First-principles data

| Compound | Case | Method | Remark | Initial-state ΔBE(Si 2p) due to the defect (avg. of 2 atoms, 2.3 Å from defect center) [eV] | Initial-state Al 2p XPS shift produced by the defect at a single atomic site 2.4 Å from its center [eV] | Change in N 1s binding energy on introducing the defect (initial-state model, single atom, lower in value of 2 kinds of site 2.9 Å from the defect centre) [eV] | Defect-induced chemical shift of the nitrogen 1s binding energy (initial state, one atom, higher-valued of 2 environments at 2.9 Å from the defect centre) [eV] | Initial-state N 1s XPS shift produced by the defect at a single atomic site 3.0 Å from its center [eV] | Change in N 1s binding energy on introducing the defect (initial-state model, single atom, lower in value of 2 kinds of site 3.1 Å from the defect centre) [eV] |
|---|---|---|---|---|---|---|---|---|---|
| Si$_3$N$_4$/Al$_{0.25}$Ga$_{0.75}$N (polar faces) | N dangling bond (backed by two Si and one Al) with Se in place of the N (charge +1; spin moment 1 μB; 1.4 Å into the amorphous Si3N4 from the interface at the metal face (0001) of Al0.25Ga0.75N; nearest its centre are Se at 0.0 Å, Si at 2.3 Å and Si at 2.3 Å) in a stack | PBEsol on HSE06 geometries | atoms' shifts narrowly missed their lab check; one small model of the interface; its carriers may lie in a trap of the stack's own | 0.23 | 0.15 | 0.22 | 1.38 | 0.38 | 0.28 |